Simulation summary

rearranged form of bare β-Si3N4(0001), one impact of a neutral 5 eV H atom, incident along the normal, aimed at a point 0.1 Å from the highest Si atom, on a line that passes 0.10 Å from Si 0.6 Å below the top and 1.66 Å from N at the top, slab at 0 K, depths below the host's highest atom, negative above it; r2SCAN molecular dynamics (remark: one trajectory, not a mean); projectile dNN (t = 0.3 fs) 2.97 angstrom; projectile dNN (t = 2.3 fs) 2.44 angstrom; projectile dNN (t = 4.3 fs) 1.81 angstrom; projectile dNN (t = 6.4 fs) 1.19 angstrom; projectile dNN (t = 7.6 fs) 1.02 angstrom; projectile dNN (t = 10.1 fs) 1.55 angstrom
(100)-oriented Si slab with a 2×1 reconstruction and every dimer atom singly terminated by F, one impact of a neutral 5 eV F atom, incident along the normal, aimed at a point 0.1 Å from the highest Si atom, on a line that passes 0.59 Å from F 1.5 Å above the top and 0.10 Å from Si at the top, slab at 0 K, depths below the host's highest atom, negative above it; r2SCAN molecular dynamics (remark: one trajectory, not a mean); projectile dNN (t = 459.1 fs) 1.76 angstrom
HfO2(-111) (monoclinic, clean surface), one impact of a neutral 25 eV Ar atom, incident at 55° from the normal, on a line that passes 1.80 Å from Hf 1.2 Å below the top and 1.58 Å from O 0.4 Å below the top, slab at 0 K, depths below the host's highest atom, negative above it; r2SCAN molecular dynamics (remark: one trajectory, not a mean); projectile dNN (t = 1.2 fs) 3.40 angstrom; projectile dNN (t = 7.1 fs) 3.16 angstrom; projectile dNN (t = 13 fs) 3.06 angstrom; projectile dNN (t = 18.9 fs) 3.08 angstrom; projectile dNN (t = 24.8 fs) 2.65 angstrom; projectile dNN (t = 30.8 fs) 2.27 angstrom